Computed values

| Crystal | Symmetry | Method | Result |
|---|---|---|---|
| CaMgGe2O6 | C2/c | r2SCAN meta-GGA | electronic permittivity 3.20; ionic permittivity 5.75; refractive index 1.79; birefringence 0.039; reflectance below the gap 0.080; electronic polarisability 12.0 Å³ per formula unit |
| ZnMgS2 | P3m1, No. 156 | r2SCAN meta-GGA | electronic permittivity 4.55; ionic permittivity 3.01; refractive index 2.13; birefringence 0.018; reflectance below the gap 0.131; electronic polarisability 10.9 Å³ per formula unit |
| Ca3AlAs3 | Pnma | HSE06 hybrid DFT | electronic permittivity 8.20; refractive index 2.86; birefringence 0.077; reflectance below the gap 0.233; electronic polarisability 29.0 Å³ per formula unit |
| Sb2TeS2 | C2/m, No. 12 | r²SCAN and r²SCAN+rVV10 | electronic permittivity 11.8; ionic permittivity 28.1; refractive index 3.44; birefringence 1.623; reflectance below the gap 0.302; electronic polarisability 28.2 Å³ per formula unit |
| MnO5Se | C2/c, No. 15 | HSE06 hybrid DFT | electronic permittivity 5.43; refractive index 2.33; birefringence 0.659; reflectance below the gap 0.160; electronic polarisability 12.0 Å³ per formula unit |
| Y2BaSe4 | Pnma, No. 62 | r²SCAN and r²SCAN+rVV10 | electronic permittivity 6.17; ionic permittivity 8.05; refractive index 2.48; birefringence 0.069; reflectance below the gap 0.181; electronic polarisability 30.3 Å³ per formula unit |
| Al6Ca4O12S | I-43m, No. 217 | HSE06 hybrid DFT | electronic permittivity 2.58; refractive index 1.61; birefringence 0.000; reflectance below the gap 0.054; electronic polarisability 30.2 Å³ per formula unit |
| Co3Mg2O8 | P63mc, No. 186 | r²SCAN+U and HSE06 | electronic permittivity 6.35; ionic permittivity 5.21; refractive index 2.52; birefringence 0.794; reflectance below the gap 0.186; electronic polarisability 19.5 Å³ per formula unit |
| CsHSO4 | P21/c | HSE06 hybrid DFT | electronic permittivity 2.23; refractive index 1.49; birefringence 0.040; reflectance below the gap 0.039; electronic polarisability 8.00 Å³ per formula unit |
| rubidium hexacyanocobaltate(III) | P21/c, No. 14 | HSE06 hybrid DFT | electronic permittivity 2.32; refractive index 1.52; birefringence 0.015; reflectance below the gap 0.043; electronic polarisability 23.2 Å³ per formula unit |
| Sn2BeMgAs4 | I-4, No. 82 | HSE06 hybrid DFT | electronic permittivity 10.4; refractive index 3.22; birefringence 0.005; reflectance below the gap 0.277; electronic polarisability 35.5 Å³ per formula unit |
| Cd2SrSb2 | P-3m1, No. 164 | HSE06 hybrid DFT | electronic permittivity 12.1; refractive index 3.47; birefringence 0.216; reflectance below the gap 0.306; electronic polarisability 28.4 Å³ per formula unit |